First-principles data

Task: estimate the DFT (PBEsol) result for perovskite barium stannate (+0.75% strain applied along the [110] axis).
Answer: lowest optical-branch frequency at the BZ center (negative for an imaginary mode) 121.5 cm^-1

Task: estimate the MACE-MPA-0+D3(BJ) (machine-learned potential) result for tetragonal ordered CdSe0.5Te0.5 [P-4m2, No. 115].
Answer: lowest optical-branch frequency at the BZ center (negative for an imaginary mode) 29.42 cm^-1

Q: What does DFT (PBEsol) give for monoclinic Sc4Ga3N7 [C2/m, No. 12]?
A: The lowest optical-branch frequency at the BZ center (negative for an imaginary mode) is 43.13 cm^-1.

Q: What does rigid-ion Morse (force field) give for tetragonal CaZnO2 [P-4m2, No. 115] (remark: doubtful: it relaxed to a cell whose proportions differ from the given one's by over 8%)?
A: The lowest optical-branch frequency at the BZ center (negative for an imaginary mode) is 149.7 cm^-1.

Task: estimate the optB86b-vdW result for hexagonal close-packed ruthenium ((0001) plane strained biaxially by +0.75%).
Answer: lowest optical-branch frequency at the BZ center (negative for an imaginary mode) 191.7 cm^-1

Task: estimate the PET-OMat-S (machine-learned potential) result for hexagonal YPd4B [P6/mmm, No. 191].
Answer: lowest optical-branch frequency at the BZ center (negative for an imaginary mode) 52.13 cm^-1

Task: estimate the r2SCAN meta-GGA result for Na3As-type lithium phosphide ((0001) plane strained biaxially by +2%).
Answer: lowest optical-branch frequency at the BZ center (negative for an imaginary mode) 126.7 cm^-1

Q: What does SevenNet-l3i5 (machine-learned potential) give for cubic MnCoNiGe [F-43m, No. 216]?
A: The lowest optical-branch frequency at the BZ center (negative for an imaginary mode) is 84.03 cm^-1.